DFT results

With r2SCAN ΔSCF on r2SCAN+rVV10 geometries, we obtain for a surface W atom (bonded to H and 10 W, and to Si of the adsorbate; 0.1 Å above the adsorbate-free surface's top heavy atom; one of 3 alike) beside reacted SiH2 (split into Si (on W) and 2 × H (on W)) on bare (110)-oriented tungsten surface (surface concentration Γ = 0.88 nm⁻²) (remark: its lab check passed, but had no case like this; other products may be lower) a W 4f7/2 core-level binding energy relative to E_F (calibrated against one experimental peak) of 31.31 eV, a W 4f7/2 relative binding energy (substrate line set to zero) of -0.08 eV, an initial-state component of the W 4f7/2 binding energy shift with respect to the substrate line of 0.10 eV and a relaxation contribution to the W 4f7/2 chemical shift with respect to the substrate peak of -0.18 eV.